DFT results

PBEsol gives SnSi2O6 (C2) a formation energy of -2.37 eV atom⁻¹. r2SCAN gives Na3ScAs2 (#65) a V/N of 29.8 Å³/atom.